First-principles data

Ti2YLa2N6 in I4/mmm, tetragonal was studied in r2SCAN, where its density ρ equals 5.94 g/cm3, its energy relative to the most stable decomposition products equals 38 meV per atom, its cohesive energy equals 6.21 eV/atom and its total DOS at the Fermi energy equals 0.26 per eV per atom.
Within SCAN, GaRuO4 in P-421m is found to have a density ρ of 6.31 g/cm3.
RuTiScO6 in Pmn21, orthorhombic was studied in r2SCAN+U, where its density ρ equals 4.79 g/cm3 and its energy relative to the most stable decomposition products equals 56 meV per atom.
Within r2SCAN, Al2FeHf6 in P-62m, hexagonal is found to have a density ρ of 11.18 g/cm3, an energy relative to the most stable decomposition products of 13 meV per atom, a cohesive energy of 5.82 eV/atom and a total DOS at the Fermi energy of 0.88 per eV per atom.
Within r2SCAN, Be8Fe4Zr in I4/mmm, tetragonal is found to have a density ρ of 4.96 g/cm3, a cohesive energy of 4.40 eV/atom and a total DOS at the Fermi energy of 0.346 per eV per atom.
Al2C in Pa-3 was studied in r2SCAN, where its density ρ equals 3.07 g/cm3, its energy relative to the most stable decomposition products equals 662 meV per atom, its cohesive energy equals 4.44 eV/atom and its total DOS at the Fermi energy equals 0.24 per eV per atom.
PaPt2Sn in P63/mmc was studied in LDA, where its density ρ equals 15.58 g/cm3, its energy relative to the most stable decomposition products equals 30 meV per atom and its total DOS at the Fermi energy equals 1.18 per eV per atom.
Within r2SCAN+rVV10, BiAl2Se5 in C2/c is found to have a density ρ of 4.79 g/cm3, an energy relative to the most stable decomposition products of 67 meV per atom and a cohesive energy of 3.64 eV/atom.
Within r2SCAN, TiRhYO5 in Cmc21, orthorhombic is found to have a density ρ of 5.11 g/cm3, an energy relative to the most stable decomposition products of 151 meV per atom and a cohesive energy of 6.20 eV/atom.
IrPt2O6 in Pmma, orthorhombic (no spin) was studied in r2SCAN, where its density ρ equals 11.59 g/cm3, its cohesive energy equals 4.65 eV/atom and its total DOS at the Fermi energy equals 0.343 per eV per atom.
Within r2SCAN+U, CrPtYO5 in P212121, orthorhombic is found to have a density ρ of 7.84 g/cm3 and an energy relative to the most stable decomposition products of 59 meV per atom.
Within r2SCAN+U, Ni2Cu2BaF12 in Pn-3, cubic is found to have a density ρ of 4.33 g/cm3 and an energy relative to the most stable decomposition products of 55 meV per atom.
Within r2SCAN+rVV10, indium monoselenide in P63/m, hexagonal is found to have a density ρ of 4.34 g/cm3 and a cohesive energy of 3.27 eV/atom. As measured, InSe (phase not stated) has a density of 5.55 g/cm³.
BiAl5P4 in P21, monoclinic was studied in r2SCAN, where its density ρ equals 3.47 g/cm3, its energy relative to the most stable decomposition products equals 48 meV per atom and its cohesive energy equals 3.93 eV/atom.
Ca2SiO4 in P4/mmm was studied in r2SCAN, where its density ρ equals 3.86 g/cm3, its energy relative to the most stable decomposition products equals 185 meV per atom and its cohesive energy equals 6.03 eV/atom. When Ca2SiO4 (phase not stated) is measured, the density is 3.27 g/cm³.
Fe2FrCl7 in P-1, triclinic was studied in r2SCAN+U, where its density ρ equals 3.25 g/cm3 and its energy relative to the most stable decomposition products equals 23 meV per atom.
Within r2SCAN+rVV10, GaCoSb2 in P212121, orthorhombic is found to have a density ρ of 7.17 g/cm3, an energy relative to the most stable decomposition products of 90 meV per atom and a cohesive energy of 3.49 eV/atom.
Within r2SCAN, V3CoNi2Si3 in P21/c is found to have a density ρ of 6.30 g/cm3, an energy relative to the most stable decomposition products of 0 meV per atom, a cohesive energy of 5.27 eV/atom and a total DOS at the Fermi energy of 0.48 per eV per atom.
In3WO6 in P-1 was studied in HSE06, where its density ρ equals 8.36 g/cm3 and its energy relative to the most stable decomposition products equals 216 meV per atom.
Within r2SCAN, gadolinium zirconate in Fd-3m, cubic is found to have a density ρ of 6.85 g/cm3, an energy relative to the most stable decomposition products of 19 meV per atom and a cohesive energy of 7.32 eV/atom.
Within r2SCAN, MoRuPdO6 in P-1, triclinic is found to have a density ρ of 6.50 g/cm3, an energy relative to the most stable decomposition products of 130 meV per atom, a cohesive energy of 4.99 eV/atom and a total DOS at the Fermi energy of 0.21 per eV per atom.
RuCrO4 in I41md, tetragonal was studied in r2SCAN+U, where its density ρ equals 5.88 g/cm3.
Within r2SCAN+rVV10, FeLa2S4 in P-1, triclinic is found to have a density ρ of 4.74 g/cm3, an energy relative to the most stable decomposition products of 66 meV per atom and a cohesive energy of 5.57 eV/atom. In the lab, FeLa2S4 (monoclinic superstructure) shows a density of 4.98 g/cm³ (X-ray density, X-ray diffraction).
Within r2SCAN, Ag5Nb3 in P4/mmm, tetragonal is found to have a density ρ of 9.68 g/cm3, an energy relative to the most stable decomposition products of 79 meV per atom, a cohesive energy of 4.13 eV/atom and a total DOS at the Fermi energy of 0.51 per eV per atom.
Y3Zr4Rh6B8 in P6/mmm was studied in r2SCAN, where its density ρ equals 7.63 g/cm3, its energy relative to the most stable decomposition products equals 133 meV per atom, its cohesive energy equals 6.40 eV/atom and its total DOS at the Fermi energy equals 0.41 per eV per atom.
Within optB86b-vdW, Bi2Li3Na in P-3m1, trigonal is found to have a density ρ of 5.09 g/cm3, an energy relative to the most stable decomposition products of 136 meV per atom and a total DOS at the Fermi energy of 0.24 per eV per atom.
V4Ni4SbTe7 in Pm, monoclinic was studied in r2SCAN+rVV10, where its density ρ equals 6.97 g/cm3, its energy relative to the most stable decomposition products equals 63 meV per atom, its cohesive energy equals 4.10 eV/atom and its total DOS at the Fermi energy equals 0.66 per eV per atom.
O3-VLiO2 was studied in r2SCAN+U, where its density ρ equals 4.17 g/cm3 and its energy relative to the most stable decomposition products equals -26 meV per atom. When it is measured, the density is 4.4 g/cm³.
Within r2SCAN, TiCr2AlN4 in R-3m, rhombohedral is found to have a density ρ of 5.45 g/cm3, an energy relative to the most stable decomposition products of 84 meV per atom, a cohesive energy of 5.54 eV/atom and a total DOS at the Fermi energy of 0.09 per eV per atom.
Within rev-vdW-DF2, SnSiS3 in P21/m, monoclinic is found to have a density ρ of 3.45 g/cm3.
Within r2SCAN, Y2Cr3Sn5 in Pmmn is found to have a density ρ of 6.88 g/cm3, an energy relative to the most stable decomposition products of 59 meV per atom, a cohesive energy of 3.83 eV/atom and a total DOS at the Fermi energy of 0.41 per eV per atom.
Within r2SCAN, PtNiY in P63/mmc, hexagonal is found to have a density ρ of 10.04 g/cm3, an energy relative to the most stable decomposition products of 90 meV per atom, a cohesive energy of 5.64 eV/atom and a total DOS at the Fermi energy of 0.35 per eV per atom.